crystal  symmetry  system  theory  calculated smallest direct gap [eV]
Ti2CO2  I-4m2  external pressure of 3 GPa  LDA  0.685
RbAgI2  P-3m1  -  GGA-PBE  2.240